[r2SCAN on r2SCAN+rVV10 geometries] non-passivated (11-20) surface of 4H-SiC, S atom (in C2H5S; bonded to C, and to Si of the surface) of reacted EtSH (split into C2H5S (on Si) and H (on C)), coverage 0.93 per nm² (remark: other products may be lower): ground-state QTAIM charge of S = -0.69 e, atoms-in-molecules (AIM) charge on S with the core vacancy present and its charge counted = -0.38 e, number of electrons gained by the adsorbate on core-hole formation from Bader analysis, which overestimates the charge transfer = 0.29